Simulation summary

clean (111) facet of Cu, reaction Ru(EtCp)2 → Ru(EtCp)* + EtCp* (Ru(EtCp)2 = bis(ethylcyclopentadienyl)ruthenium) at a full inhibitor layer of (dimethylamino)dimethyl(octyl)silane (bound by SiMe2(nOct)(NMe2) → SiC12H28N* + ½ H2; 1.3 per nm²), surface cell area 1.48 nm² / rev-vdW-DF2//r2SCAN+rVV10 (remark: not checked against measurements; a surface atom is drawn up, over an unknown barrier; from a constrained structure, not a true saddle) / apparent activation energy relative to the separated reactants 3.03 eV / surface reaction barrier starting from the adsorbed state 3.70 eV